DFT results

crystal & system & theory & remark & result \\
\hline
2-atom Al cluster on a θ-TaN(0001) slab whose next N plane is replaced entirely by NH & lowest-energy flat-lying configuration & GGA-PBEsol & an idealized termination & shortest Al-Al distance within the cluster 2.89 Å; shortest distance to a surface N atom 1.91 Å; net Bader charge on the cluster 3.00 e; net Hirshfeld spin moment on the cluster 0.0 μB; adhesion energy against the free cluster frozen in this shape (positive if bound) 5.24 eV \\
a 3-atom Al cluster on monolayer 1T-PtSe2 & lowest heaped or upright form & r2SCAN+rVV10 & - & shortest Al-Al distance within the cluster 2.66 Å; shortest distance to a surface Se atom 2.47 Å; net Bader charge on the cluster 2.83 e; net Hirshfeld spin moment on the cluster 0.1 μB; adhesion energy against the free cluster frozen in this shape (positive if bound) 3.26 eV \\
3-atom Al cluster on bare NiSi(010), in the setting Pnma, whose b is the shortest axis & putative ground state, reactive adsorption included & r2SCAN+rVV10 & may include a change of the surface itself; it reacts with the surface, and a lower structure may well be missing; the thin slab distorts; the surface is metastable, as it has a lower form & shortest Al-Al distance within the cluster 3.12 Å; shortest distance to a surface Ni atom 2.34 Å; net Bader charge on the cluster 4.47 e; net Hirshfeld spin moment on the cluster 0.0 μB; adhesion energy against the free cluster frozen in this shape (positive if bound) 10.29 eV \\
ZrN(100)-supported Al_4 cluster (bare support) & lowest-energy flat-lying configuration & r2SCAN+rVV10 & - & shortest Al-Al distance within the cluster 3.05 Å; shortest distance to a surface N atom 2.00 Å; net Bader charge on the cluster 0.65 e; net Hirshfeld spin moment on the cluster 0.0 μB; adhesion energy against the free cluster frozen in this shape (positive if bound) 9.79 eV \\
3-atom Al cluster on Ru(0001), with a full layer of H in fcc hollows & lowest-energy flat-lying configuration & r2SCAN+rVV10 & - & shortest Al-Al distance within the cluster 2.58 Å; shortest distance to a surface H atom 1.99 Å; net Hirshfeld spin moment on the cluster 0.0 μB; adhesion energy against the free cluster frozen in this shape (positive if bound) 7.07 eV \\
Al_3/m-HfO$_2$($\bar{1}$11) (clean surface) & lowest-energy 3D or upright configuration & r2SCAN+rVV10 & - & shortest Al-Al distance within the cluster 2.53 Å; shortest distance to a surface O atom 1.85 Å; net Bader charge on the cluster 1.59 e; net Hirshfeld spin moment on the cluster 0.2 μB; adhesion energy against the free cluster frozen in this shape (positive if bound) 3.97 eV \\
Al_6 cluster on the clean Ti-terminated TiN(111) surface & lowest-energy 3D or upright configuration & GGA-PBEsol & the slab's magnetism may be an artefact & shortest Al-Al distance within the cluster 2.60 Å; shortest distance to a surface Ti atom 2.63 Å; net Bader charge on the cluster -1.95 e; net Hirshfeld spin moment on the cluster 0.0 μB; adhesion energy against the free cluster frozen in this shape (positive if bound) 13.74 eV \\
Al_5/β-Mo$_2$N(001) (bare surface) & lowest-energy flat-lying configuration & GGA-PBEsol & - & shortest Al-Al distance within the cluster 2.93 Å; shortest distance to a surface N atom 1.93 Å; net Bader charge on the cluster 3.14 e; net Hirshfeld spin moment on the cluster 0.0 μB; adhesion energy against the free cluster frozen in this shape (positive if bound) 14.69 eV \\
a 4-atom Al cluster on bare InP(110) & lowest flat-lying form & r2SCAN+rVV10 & may include a change of the surface itself; the flat form isn't level & shortest Al-Al distance within the cluster 2.57 Å; shortest distance to a surface P atom 2.41 Å; net Bader charge on the cluster 2.75 e; net Hirshfeld spin moment on the cluster 0.0 μB; adhesion energy against the free cluster frozen in this shape (positive if bound) 6.86 eV \\
Al4 on S-deficient monolayer MoS$_2$ (freestanding, one S vacancy per 16 top S sites) & lowest-energy flat-lying configuration & r2SCAN+rVV10 & the flat form isn't level & shortest Al-Al distance within the cluster 2.66 Å; shortest distance to a surface S atom 2.53 Å; net Bader charge on the cluster 2.74 e; net Hirshfeld spin moment on the cluster 0.0 μB; adhesion energy against the free cluster frozen in this shape (positive if bound) 5.83 eV \\